{"formula": "intermetallic RhPdAu7", "sg": "Imm2", "xc": "MS-PBEl", "remark": "doubtful: it includes the strain energy of another functional's geometry", "formation energy referenced to the I4/mmm phases of RhPd8 and RhAu8 [meV atom⁻¹]": -24.39}
{"formula": "intermetallic RhPd3Au5", "sg": "Imm2", "xc": "MS-PBEl", "remark": "doubtful: it includes the strain energy of another functional's geometry", "formation energy referenced to the I4/mmm phases of RhPd8 and RhAu8 [meV atom⁻¹]": -52.17}